DFT results

## Pca2₁ ZrO₂ with Al on 6.25% and Ta on 6.25% of the cation sites, (001) film at 0% biaxial strain, one quasi-random Zr28Al2Ta2O64 cell
r2SCAN+rVV10 results
effective coordination number (ECN) of Al: 5.7
average length of bonds to Al: 1.960 Å
effective coordination number (ECN) of Zr: 6.6
average length of bonds to Zr: 2.137 Å
effective coordination number (ECN) of Ta: 6.5
average length of bonds to Ta: 2.036 Å

## polar orthorhombic ZrO₂ whose cation sites are 6.25% Al and 3.12% Si, with 1.56% of the O sites vacant to compensate, stress-free, one quasi-random Zr29Al2SiO63 cell
r2SCAN+rVV10 results
remark: the polar phase is strongly distorted
effective coordination number (ECN) of Al: 4.9
average length of bonds to Al: 1.887 Å
effective coordination number (ECN) of Zr: 6.4
average length of bonds to Zr: 2.132 Å
effective coordination number (ECN) of Si: 5.7
average length of bonds to Si: 1.805 Å

## Al-Ta co-doped Pbcn Hf₀.₅Zr₀.₅O₂ (12.5 cat.% Al, 12.5 cat.% Ta), stress-free, one quasi-random Hf12Zr12Al4Ta4O64 cell
r2SCAN+rVV10 results
effective coordination number (ECN) of Al: 5.6
average length of bonds to Al: 1.948 Å
effective coordination number (ECN) of Hf: 5.7
average length of bonds to Hf: 2.072 Å
effective coordination number (ECN) of Zr: 5.7
average length of bonds to Zr: 2.087 Å

## (Ca, Hf) co-doped layered hexagonal AlN with 16.7% Ca and 16.7% Hf on the cation sites, layers held flat, stress-free, one quasi-random Al32Ca8Hf8N48 cell
r2SCAN+rVV10 results
effective coordination number (ECN) of Al: 4.3
average length of bonds to Al: 1.973 Å
effective coordination number (ECN) of Ca: 4.8
average length of bonds to Ca: 2.262 Å
effective coordination number (ECN) of Hf: 4.7
average length of bonds to Hf: 2.097 Å

## AlN:Gd (33.3 cat%), layered hexagonal structure with the layers fixed flat, clamped to the wurtzite phase's (0001) plane at +2% biaxial strain, one quasi-random Al32Gd16N48 cell
r2SCAN+rVV10 results
effective coordination number (ECN) of Al: 3.6
average length of bonds to Al: 1.890 Å
effective coordination number (ECN) of Gd: 4.3
average length of bonds to Gd: 2.249 Å
effective coordination number (ECN) of N: 3.0
average length of bonds to N: 1.929 Å

## layered hexagonal Al₀.₇₅Sc₀.₂₅N, held flat, with Ge substituted on 18.8% of cation sites and 6.25% of cation sites left vacant for charge compensation, stress-free, one quasi-random Al24Sc12Ge9N48 cell
r2SCAN+rVV10 results
effective coordination number (ECN) of Al: 4.3
average length of bonds to Al: 1.951 Å
effective coordination number (ECN) of Ge: 4.1
average length of bonds to Ge: 1.904 Å
effective coordination number (ECN) of Sc: 4.8
average length of bonds to Sc: 2.108 Å

## In-doped rocksalt Al₀.₆₇Sc₀.₃₃N with 4.17% of the cation sites substituted, stress-free, one quasi-random Al30Sc16In2N48 cell
r2SCAN+rVV10 results
effective coordination number (ECN) of Al: 5.8
average length of bonds to Al: 2.076 Å
effective coordination number (ECN) of Sc: 5.9
average length of bonds to Sc: 2.168 Å
effective coordination number (ECN) of In: 5.9
average length of bonds to In: 2.197 Å

## Ge-substituted AlN in the rocksalt structure (cation-site occupancy: 12.5% Ge, 4.17% compensating vacancies), stress-free, one quasi-random Al40Ge6N48 cell
r2SCAN+rVV10 results
effective coordination number (ECN) of Al: 5.9
average length of bonds to Al: 2.019 Å
effective coordination number (ECN) of Ge: 5.9
average length of bonds to Ge: 1.995 Å
effective coordination number (ECN) of N: 5.7
average length of bonds to N: 2.016 Å